Computed values

| crystal | system | theory | remark | zero-point energy correction to the reaction energy from separated reactants to separated products [eV] |
|---|---|---|---|---|
| H-terminated Si0.5Ge0.5(100)-(2×1) with one H per dimer atom | etch step (*Si)Ge(OH)3 + H2O(g) → *SiH + Ge(OH)4(g) (H2O breaking the last Ge-Si back bond; once the site has reacted with 2 H2O), at the Ge that starts bonded to O at 1.78, O at 1.79, O at 1.80 and Si at 2.39 Å, whose 2.39 Å bond breaks, 1.22 nm² cell | r2SCAN+rVV10 | may include the relief of strain in an etched pit; one random arrangement of the alloy | -0.02 |